Simulation summary

DFT (PBEsol) gives CsRb2Na3P2 (space group R-3m) a bulk elastic modulus of 13 GPa.

MACE-MPA-0 (machine-learned potential) predicts that orthorhombic LuLaS3 (space group No. 63) has a bulk elastic modulus of 73 GPa.

DFT (r2SCAN) predicts that La2Cu2GeSn (space group P-6m2) has a bulk elastic modulus of 76 GPa.

SevenNet-0 (machine-learned potential) gives trigonal Mn2DyO6 (space group No. 162) (remark: not the ground state) a bulk elastic modulus of 138 GPa.

DFT (PBEsol) gives BeMg4S5 (space group I-4m2) a bulk elastic modulus of 64 GPa.

MACE-MPA-0 (machine-learned potential) gives monoclinic Ga2ZnCu2Se5 (space group No. 8) a bulk elastic modulus of 58 GPa.

DFT-LDA gives Sc2SnSb (space group R-3m) a bulk elastic modulus of 73 GPa.

SOGGA predicts that LaNiAl3 (space group I4mm) has a bulk elastic modulus of 94 GPa.

DFT (PBEsol) gives tetragonal Al3Pd2Nb (space group No. 123) a bulk elastic modulus of 165 GPa.

PET-OMat-S (machine-learned potential) gives monoclinic Al2Cd4AsPN8 (space group No. 6) a bulk elastic modulus of 144 GPa.

hybrid DFT (HSE06) gives tetragonal CuAg2SbTe4 (space group No. 121) a bulk elastic modulus of 41 GPa.

PET-MAD-S 1.6 (machine-learned potential) predicts that monoclinic Ga2In2Sb3As (space group No. 5) has a bulk elastic modulus of 48 GPa.

DFT (r2SCAN) gives SrSn2 (space group P-3m1) a bulk elastic modulus of 38 GPa.

PET-MAD-S 1.6 (machine-learned potential) gives tetragonal CdCa2NSb (space group No. 123) a bulk elastic modulus of 64 GPa.

MACE-MPA-0+D3(BJ) (machine-learned potential) predicts that monoclinic HgBa2O2Cl2 (space group No. 12) has a bulk elastic modulus of 39 GPa.

DFT (PBEsol) predicts that monoclinic SnThCs2S4 (space group No. 10) has a bulk elastic modulus of 40 GPa.